DFT results

Task: estimate the PBE result for SrHg2Si2 (Imm2).
Answer: average DOS within approximately ±0.2 eV of the Fermi level 0.307 states/eV per atom

Q: What does PBE give for Zr5C2N3 (C2/m) (+5.4% shear strain between [010] and [100])?
A: The average DOS within approximately ±0.2 eV of the Fermi level is 0.250 states/eV per atom, the energy relative to the unstrained structure is 21.42 meV atom⁻¹ and the shear stress is 10.17 GPa.

Task: estimate the PBE result for CoPtPdNi (Pm) (+1% biaxial strain in the (001) plane, other dimensions held).
Answer: average DOS within approximately ±0.2 eV of the Fermi level 1.258 states/eV per atom, spin polarisation in the vicinity of the Fermi level -68.79 % and largest atomic spin magnetic moment 1.937 μ_B

Task: estimate the PBE result for TiFePdSi2 (I-4m2) (on the lattice of ZrFePdSi2).
Answer: average DOS within approximately ±0.2 eV of the Fermi level 0.714 states/eV per atom

Task: estimate the PBE+D3(BJ) result for Ta2WS6 (Cm) (+2% biaxial strain in the (001) plane).
Answer: average DOS within approximately ±0.2 eV of the Fermi level 0.543 states/eV per atom, energy relative to the unstrained structure 11.66 meV atom⁻¹ and half-trace of the in-plane stress tensor (compression negative) 5.125 GPa

Q: What does RPBE give for In2Pb (Fm-3m) (on the lattice of Mg2Pb) (remark: doubtful)?
A: The average DOS within approximately ±0.2 eV of the Fermi level is 0.217 states/eV per atom.

Q: What does TPSS give for CrFePd6 (I4mm)?
A: The average DOS within approximately ±0.2 eV of the Fermi level is 0.888 states/eV per atom, the spin polarisation in the vicinity of the Fermi level is 15.57 % and the largest atomic spin magnetic moment is 3.203 μ_B.

Task: estimate the vdW-DF-cx result for Hf2TiN3 (P-3m1).
Answer: average DOS within approximately ±0.2 eV of the Fermi level 0.329 states/eV per atom

Q: What does PBE+D3 give for LiZnB2 (P-6m2) (at 6 GPa)?
A: The average DOS within approximately ±0.2 eV of the Fermi level is 0.140 states/eV per atom.

Task: estimate the WC result for L12 FeAu3 (remark: not the ground state).
Answer: average DOS within approximately ±0.2 eV of the Fermi level 1.409 states/eV per atom, spin polarisation in the vicinity of the Fermi level -79.71 %, modulus of rigidity (Hill average) 9.06 GPa, Hill Young's modulus E_H 26.72 GPa, C11 180.2 GPa and C12 169.6 GPa

Task: estimate the PBE result for PtIrNi2Si4 (Pm).
Answer: average DOS within approximately ±0.2 eV of the Fermi level 0.289 states/eV per atom

Q: What does rev-vdW-DF2 give for ZrMoSeSTe2 (P3m1) (on the lattice of WMoSeSTe2)?
A: The average DOS within approximately ±0.2 eV of the Fermi level is 0.599 states/eV per atom.

Q: What does PBE give for RuCoSn2 (P2_1) (+1% biaxial strain in the (010) plane) (remark: doubtful)?
A: The average DOS within approximately ±0.2 eV of the Fermi level is 0.512 states/eV per atom and the spin polarisation in the vicinity of the Fermi level is -47.25 %.

Task: estimate the PBE+D3(BJ) result for ScVAs3I3 (Pm) (+1.2% biaxial strain in the (001) plane).
Answer: average DOS within approximately ±0.2 eV of the Fermi level 0.489 states/eV per atom, spin polarisation in the vicinity of the Fermi level 69.10 %, largest atomic spin magnetic moment 2.034 μ_B, energy relative to the unstrained structure 1.583 meV atom⁻¹ and half-trace of the in-plane stress tensor (compression negative) 0.770 GPa

Q: What does PBEsol give for In2GaN2As (P3m1)?
A: The average DOS within approximately ±0.2 eV of the Fermi level is 0.226 states/eV per atom.

Task: estimate the PBE result for Li2Ca2SbAs (Pmm2) (+2.4% uniaxial strain along [100], other dimensions held).
Answer: average DOS within approximately ±0.2 eV of the Fermi level 0.129 states/eV per atom, energy relative to the unstrained structure 2.432 meV atom⁻¹ and stress along the uniaxial loading direction (positive for tension) 1.606 GPa